First-principles data

| crystal | space group | theory | result | experiment |
|---|---|---|---|---|
| PuIn₃ | Pm3̄m | r²SCAN | mean atomic volume 25.3 Å3/atom | - |
| Sc₄Rh₇Si₆ | Im3̄m | GGA-PBEsol | magnetic moment 0.00 μ_B/atom | - |
| CeVO4 | I41/a | r²SCAN | formation energy per atom -3.23 eV per atom | - |
| PdGa₂ | Fm3̄m | r²SCAN | mean atomic volume 17.3 Å3/atom | - |
| Hg₆O₃Br | P1̄ | r2SCAN+D4 | magnetic moment 0.00 μ_B/atom | - |
| Li₂AlCrS₄ | R3̄m | GGA-PBE | magnetic moment 0.00 μ_B/atom | - |
| Mn2CoPd | Fm-3m | r²SCAN | maximum magnetic moment on an individual atom 3.70 Bohr magnetons; μ_0M_s 2.01 T; absolute spin polarisation at the Fermi level 2 %; energy of the lowest non-ferromagnetic order relative to the ferromagnetic state 87 meV per magnetic atom | - |
| Mn₂Rh₂B | P4/mmm | r²SCAN | maximum magnetic moment on an individual atom 3.34 Bohr magnetons; μ_0M_s 0.00 T; absolute spin polarisation at the Fermi level 0.0 %; energy of the lowest non-ferromagnetic order relative to the ferromagnetic state -24 meV per magnetic atom | - |
| HfMoI₇ | Cm | r2SCAN+rVV10 | magnetic moment 0.00 μ_B/atom | - |
| Na₅Ag₂Cl₇ | I4/mmm | r2SCAN+rVV10 | calculated hydrostatic band-gap deformation potential (∂Eg/∂ ln V) 0.17 eV; pressure coefficient of the energy gap (dE_g/dp) -4.8 meV per GPa; calculated direct-gap volume deformation potential aV -2.37 eV | - |
| NaMnCrO₄ | P4₁22 | r2SCAN+U | mean atomic volume 10.9 Å3/atom | - |
| LiAuS₂ | C2/m | HSE | calculated Eg 0.70 eV | - |
| LiZnInP2 | P-4m2 | HSE | calculated Eg 1.74 eV | - |
| NaHfTaWO₈ | I4̄ | HSE | calculated direct gap Eg^dir 4.96 eV | - |
| rock-salt caesium fluoride | - | GGA-PBE | calculated density 4.41 g/cm^3; decomposition energy ΔEd (compound minus competing phases) -1258 meV per atom; cohesive energy Ec 3.57 eV per atom | density = 4.64 g/cm³ (single crystal), cohesive energy = 169 kcal/mol (six-coordinate structure) |
| bismuth telluride iodide (BiTeI) | Pnma | r2SCAN+D4 | mean atomic volume 37.9 Å3/atom | - |
| Mg₂RuCd | Fm3̄m | r2SCAN+rVV10 | mean atomic volume 16.7 Å3/atom | - |
| Tl₂HfSnSe₄ | C2/c | HSE | calculated Eg 0.97 eV | - |
| Ti₅PdSb₂ | I4/mcm | GGA-PBE | formation energy per atom -0.49 eV per atom | - |
| HfSeS | Pnma | GGA-PBE | formation energy per atom -1.40 eV per atom | - |
| lead bromofluoride (PbBrF) | P4/nmm | r2SCAN+rVV10 | calculated density 7.74 g/cm^3; decomposition energy ΔEd (compound minus competing phases) -44 meV per atom; cohesive energy Ec 3.71 eV per atom | - |
| LuIrBe | I4₁md | r²SCAN | mean atomic volume 16.7 Å3/atom | - |
| aluminium oxyiodide (AlOI) | Pca2₁ | GGA-PBE | calculated direct gap Eg^dir 1.69 eV | - |
| chalcopyrite CuBSe₂ | - | an optimally tuned hybrid with spin-orbit coupling | calculated Eg 2.45 eV | - |